First-principles data

Within HSE06, Ag3TeF7 (Cmc21) is found to have a calculated Eg (direct) of 3.99 eV, a calculated band gap with SOC of 3.82 eV and a calculated Eg^dir (with SOC) of 3.86 eV.

BaAgCrTe3 (P21/m) was studied in HSE06, where its calculated band gap equals 0.61 eV.

Nd3NiGaS7 (P63) was studied in r²SCAN, where its rigidity modulus equals 32.2 GPa, its Young's modulus of elasticity equals 82.5 GPa, its transverse contraction ratio equals 0.28, its density equals 4.97 g/cm³, its bulk modulus under hydrostatic loading equals 62.8 GPa and its AU equals 0.34.

CaScRuO6 (P-31c) was studied in r²SCAN, where its bare plasma frequency ωpl equals 0.53 eV, its RMS Fermi velocity equals 0.90 ×10⁵ m/s, its resistivity–mean free path product (ρλ) equals 168 ×10⁻¹⁶ Ω m², its plasma frequency along the direction where it is lowest equals 0.48 eV, its max. plasma freq. equals 0.56 eV and its ρ0λ along the best axis equals 156 ×10⁻¹⁶ Ω m².

La3PtO7 (Cmcm) was studied in r²SCAN, where its Pt spin moment magnitude (with SOC) equals 0.16 Bohr magnetons and its total spin moment M_spin with spin–orbit coupling (SOC) equals 0.52 μB per formula unit.

C24H34N4O6 (P-1) was studied in r2SCAN+rVV10, where its hole effective mass at 3° from the b axis equals 1.4 m_0 and its mh* (4° from a*) equals 4.9 m_0.

Within r2SCAN+U, K2FeCl2F2 (C2/m) is found to have an average QTAIM atomic volume of K of 20.1 Å³, an average QTAIM atomic volume of Fe of 11.0 Å³, an average QTAIM atomic volume of Cl of 32.0 Å³ and an average QTAIM atomic volume of F of 15.7 Å³.

RuI2Cl (Amm2) was studied in r2SCAN+rVV10, where its real permittivity ε′ at 633 nm equals 6.7 and its imaginary part of the dielectric function at 633 nm equals 5.4.